DFT results

Crystal; Space group; System; Theory; Remark; Result
HgZn5S4Se2; P3m1; -; DFT-PBEsol; doubtful; "mean electronic relative permittivity 7.220; mean lattice thermal conductivity at 300 K 3.224 W/(m K); lattice thermal conductivity across the c axis at 300 K 4.197 W/(m K); lattice thermal conductivity along the c axis at 300 K 1.276 W/(m K); mean lattice thermal conductivity at 300 K with a single isotope of each element 3.338 W/(m K); long-wavelength refractive index (mean over directions) 2.687"
ZnHfN2; I-42d; -; DFT (LDA); -; "mean electronic relative permittivity 6.830; long-wavelength refractive index (mean over directions) 2.613; birefringence (extraordinary less ordinary index) 0.059"
Li2InAlS4; I-4; -; r2SCAN+D3(BJ); -; "mean electronic relative permittivity 4.357; long-wavelength refractive index (mean over directions) 2.087; birefringence (extraordinary less ordinary index) 0.048"
Mg4SeTe3; I-42m; (001) in-plane biaxial strain of -1.6%; r2SCAN+D4; -; "mean electronic relative permittivity 4.837; long-wavelength refractive index (mean over directions) 2.199; birefringence (extraordinary less ordinary index) 0.014"